DFT results

| Formula | Space group | Functional | Volume [Å³/atom] |
|---|---|---|---|
| orthorhombic V3C | Cmcm, orthorhombic | PET-MAD-S 1.6 (machine-learned potential) | 10.7 |
| orthorhombic Nb3Te2 | Fmmm, orthorhombic | rev-vdW-DF2 | 22.3 |